Computed values

CH₃N(CH)CH₃ adsorbate on Al₃Ti(110), Al-terminated
functional: rev-vdW-DF2
shortest C–Al bond length between adsorbate and surface: 1.95 Å
shortest C–Ti bond length between adsorbate and surface: 2.48 Å
shortest N–Al bond length between adsorbate and surface: 1.97 Å
largest C-N bond length inside the adsorbate: 1.51 Å

gaseous V(O)H2, name: dihydridooxovanadium
functional: binary-encounter-Bethe (BEB) theory on Hartree-Fock orbitals with an ωB97M-V threshold
remark: not checked against measurements; its ionization threshold is unsure; Hartree-Fock's electronic state may differ from DFT's
total electron impact ionisation cross-section at 10 eV: 0.0718 Å²
total electron impact ionisation cross-section at 12 eV: 0.393 Å²
total electron impact ionisation cross-section at 15 eV: 1.14 Å²
total electron impact ionisation cross-section at 20 eV: 2.58 Å²
total electron impact ionisation cross-section at 30 eV: 4.38 Å²
total electron impact ionisation cross-section at 50 eV: 5.72 Å²

NiSi (space group Pnma, No. 62), free-standing [100] nanowire (d = 1.19 nm), Ni₂₄Si₂₄ per period, 48 atoms in total
functional: RPBE on rescaled r2SCAN geometries
remark: not checked against measurements
energy per atom relative to the bulk crystal at 0 K: 0.391 eV/atom
excess energy normalized by the nominal surface area at 0 K: 1.52 J m⁻²

Rh(CO)(a) → Rh(a) + CO(a) on the RhAl(110) surface terminated by both Al and Rh
functional: optB88-vdW//rev-vdW-DF2
remark: this method puts whole depositions too far uphill
reaction energy relative to isolated adsorbed species, without coadsorbate interactions: 0.18 eV

TiC (space group Fm3̄m, No. 225), H at an interstitial site (Hᵢ), p(H₂) = 1 bar, compound formation neglected
functional: RPBE on rescaled r2SCAN geometries
remark: not checked against measurements
log10 of the hydrogen solubility (atoms per host atom) at 100 °C: -19.0
log10 of the hydrogen solubility (atoms per host atom) at 400 °C: -11.9
log10 of the hydrogen solubility (atoms per host atom) at 800 °C: -8.7

wurtzite Al0.75Sc0.25N with Si on 4.17% of the cation sites and C on 4.17% of the anion sites, stress-free, one quasi-random Al34Sc12Si2C2N46 cell, single domain
functional: r2SCAN meta-GGA
remark: not checked against measurements
elastic stiffness coefficient c11 (Voigt notation): 332 GPa
elastic stiffness coefficient c12 (Voigt notation): 148 GPa
elastic stiffness coefficient c13 (Voigt notation): 126 GPa
elastic stiffness coefficient c33 (Voigt notation): 244 GPa
elastic stiffness coefficient c44 (Voigt notation): 108 GPa

RuO₃ + F⁺ + 2e⁻ channel in the electron ionization of gas-phase RuO₃F
functional: CCSD(T)//ωB97X-D3(BJ)
remark: not checked against measurements; some of this molecule's thresholds have a large triples correction
thermochemical threshold E_th(0 K): 20.09 eV

reaction Al(N(CH₃)₃)* → Al* + N(CH₃)₃* on Al/Co-terminated CoAl(110)
functional: harmonic transition-state theory on optB88-vdW//rev-vdW-DF2
remark: the same calculation in rev-vdW-DF2 missed its lab check on barriers
log10 of the rate constant of the forward reaction in s⁻¹ at 200 °C: 3.4
log10 of the rate constant of the forward reaction in s⁻¹ at 300 °C: 5.2
log10 of the rate constant of the forward reaction in s⁻¹ at 400 °C: 6.4
log10 of the reverse rate constant in s⁻¹ at 300 °C, per site at unit coverages: 9.5